a free-standing (10-10) film of 6 cation layers cut from wurtzite (P63mc) AlN, 3×2 cell, bare, doped with 1 Ga for Al per 92 Å² cell, dopants in the middle layers / r²SCAN+rVV10 (remark: not checked against measurements) / solution energy (taking up wurtzite GaN and giving off wurtzite AlN): 0.042 eV per Ga / magnitude of the dopant-induced change in the vacuum potential step across the slab: 0.00 eV